Simulation summary

monoclinic Sc<sub>6</sub>AsP<sub>2</sub>Sb<sub>3</sub> in C2/m, #12 / PBEsol / volume 21.3 Å³/atom
Mg3Al2Si3O12 in Ia-3d, neutral Al-on-Si antisite, 80-atom cell / PBEsol / net spin moment of the cell 1 μB / largest spin moment on one atom 0.081 μB
orthorhombic GaB<sub>4</sub>As<sub>5</sub> in Imm2, #44, (100)-oriented surface, 5.2 Å film / HSE06 (remark: doubtful: it includes the strain energy of another functional's geometry) / surface energy 1.21 J/m2
hexagonal Ti-Co-Sn compound TiCo<sub>6</sub>Sn<sub>6</sub> in P6/mmm, #191 / PBEsol / net magnetic moment 0.06 μB/atom
rhombohedral MgCd<sub>6</sub>Se<sub>6</sub>Te in R3m, #160, neutral vacancy on the cadmium sublattice (site 5 of 6), 42-atom cell, from the pure elements / MACE-MPA-0 (machine-learned potential) / formation energy 2.22 eV
Ta2NbMo3 in P4/mmm, neutral Mo-on-Ta antisite, 24-atom cell / r2SCAN / density of states within about 0.4 eV of the Fermi level 0.665 states/eV per atom
Ti2GaN in R3m, (11-20) surface, 5.9 Å film / HSE06 (remark: doubtful: it includes the strain energy of another functional's geometry) / surface energy 2.21 J/m2
monoclinic Pd-Ni-Ag-Sn compound Pd<sub>3</sub>Ni<sub>3</sub>Ag<sub>2</sub>Sn<sub>4</sub> in P2/m, #10, neutral vacancy on the silver sublattice (site 2 of 2), 24-atom cell / r2SCAN / mean outward shift of the defect site's first shell of neighbours -0.038 Å / largest shift of a host atom 0.135 Å
trigonal Pd-Ag compound Pd<sub>2</sub>Ag<sub>7</sub> in P-31m, #162 / EAM (force field) / lowest optical phonon at the zone centre (negative if imaginary) 61.97 cm⁻¹
In4P3As, (11-20) film, about 10 Å thick ({110} on the underlying cubic axes) / PBEsol / electron affinity 4.16 eV
trigonal indium gallium telluride (InGaTe<sub>2</sub>) in P-3m1, #164, 2D sheet, 1 layer / r²SCAN+D3(BJ) / formation energy -0.35 eV/atom
orthorhombic vanadium molybdenum silicide (V<sub>2</sub>MoSi) in Ama2, #40, neutral vacancy on the molybdenum sublattice, 32-atom cell, from the pure elements / r²SCAN+SOC / formation energy 3.10 eV
hexagonal barium calcium nickel germanide (BaCaNi<sub>4</sub>Ge<sub>2</sub>) in P-6m2, #187, (11-20)-oriented surface, 10.2 Å film / HSE12s (remark: doubtful) / density of states within about 0.2 eV of the Fermi level 0.476 states/eV per atom
L12 CrPt<sub>3</sub>, substitutional indium on the chromium site, 1 in 8 / rVV10 / density of states within about 0.4 eV of the Fermi level 1.087 states/eV per atom / spin polarisation near the Fermi level 55.62 % / largest spin moment on one atom 2.772 μB
tetragonal Cr-Mn-Ni compound CrMn<sub>2</sub>Ni in P4/mmm, #123 / PBEsol+DMFT / largest lasting moment of a d shell in the paramagnet 1.855 μB / largest instantaneous moment of a d shell 2.657 μB
tetragonal Sr-In-Al compound Sr<sub>6</sub>InAl in I4/mmm, #139, (100)-oriented surface, 8.6 Å film / PET-OMat-S (machine-learned potential) / surface energy 0.34 J/m2
tetragonal rubidium palladium hydride (Rb<sub>2</sub>PdH<sub>2</sub>) in I4/mmm, #139, (001)-oriented surface, 12.7 Å film / HISS / electron affinity 0.48 eV
monoclinic Pt<sub>4</sub>S<sub>3</sub>Se<sub>5</sub> in Pm, #6, 2D sheet, 2 layers / HSE06+D3 / mean distance to the nearest neighbour 2.422 Å / height between the outermost atoms 8.169 Å / mean spacing of the layers 5.362 Å
Sr2IrN2 in I4/mmm, (001) surface, 6.2 Å film / HSEsol / work function 1.34 eV
monoclinic indium gallium aluminum antimonide (In<sub>4</sub>Ga<sub>3</sub>AlSb<sub>8</sub>) in Cm, #8 / r²SCAN+rVV10 / calculated gap between filled and empty levels 0.066 eV
rhombohedral calcium palladium silicide (Ca<sub>2</sub>Pd<sub>6</sub>Si) in R-3m, #166, substitutional lead on the silicon site, 1 in 4 / HSE06 / density of states within about 0.4 eV of the Fermi level 0.198 states/eV per atom
GaAl3As2Sb2 in P-4m2, Zn substituting for Ga, 1 in 4 / PBEsol / substitution energy 0.48 eV
hexagonal YGaO<sub>3</sub> in P6<sub>3</sub>cm, #185, substitutional selenium on the gallium site, 1 in 6 / r2SCAN / net spin moment of the cell 1 μB
Fe2NiAl3 in P4/mmm, Cd substituting for Al (next to 6 Al and 8 Fe), 1 in 12 / PBEsol / lattice constant a 2.882 Å / lattice constant c 8.527 Å / mean distance from the doped site to its 14 nearest neighbours 2.683 Å / change in volume per atom 2.346 %
monoclinic gallium aluminum antimonide (Ga<sub>2</sub>Al<sub>3</sub>Sb<sub>5</sub>) in Cm, #8 / HSE06 / calculated band gap 1.42 eV
W2Co3Ni3 in R32 / MACE-MPA-0 (machine-learned potential) / lowest optical phonon at the zone centre (negative if imaginary) 70.84 cm⁻¹
monoclinic Zn-Ga-Al compound ZnGa<sub>4</sub>Al<sub>5</sub> in P2/m, #10, (110)-oriented surface, 4.1 Å film / LDA / density of states within about 0.2 eV of the Fermi level 0.426 states/eV per atom
rhombohedral Sr-Ca-Pt-Al compound Sr<sub>2</sub>CaPt<sub>7</sub>Al<sub>2</sub> in R-3m, #166 / BEEF-vdW / formation energy -0.95 eV/atom
Zr2CoNi in P21/m / PET-OMat-S (machine-learned potential) (remark: without LO-TO splitting) / highest zone-center phonon frequency 212 cm-1
Ru-Rh compound RuRh<sub>8</sub>, slab model of the (100) surface, about 8 Å thick ({110} on the underlying cubic axes), with Co for the outermost Rh / HSE06 (remark: doubtful) / density of states within about 0.2 eV of the Fermi level 0.489 states/eV per atom
tetragonal Mg-Mn-Rh compound MgMn<sub>2</sub>Rh<sub>3</sub> in P4/mmm, #123, substitutional cadmium on the magnesium site, 1 in 4 / HSE06 / density of states within about 0.4 eV of the Fermi level 0.494 states/eV per atom / spin polarisation near the Fermi level 26.40 % / largest spin moment on one atom 4.221 μB
tetragonal lanthanum aluminum selenide (La<sub>5</sub>AlSe<sub>8</sub>) in I-4, #82, neutral vacancy on the selenium sublattice (site 2 of 2), 28-atom cell, from the pure elements / LDA (remark: doubtful: it includes the strain energy of another functional's geometry) / formation energy 3.80 eV